Computed values

PBEsol on rescaled r2SCAN geometries gives the Mg-S complex formed by replacing two Cu atoms with one Mg and one S in cubic copper (Fm-3m) (108-site cell, d_pair = 4.40 Å, site-to-site distance 4.37 Å, 2 host neighbors in common) (remark: the same calculation in r2SCAN missed its lab check on indium's pairs in Cu and Ag) a binding energy (positive if they attract) of 0.008 eV.